Computed values

TiOCl, sheet, +1.2% biaxial strain in its plane; LDA; work function: 5.42 eV
C, sheet, +0.5% biaxial strain in its plane; TPSS; work function: 4.18 eV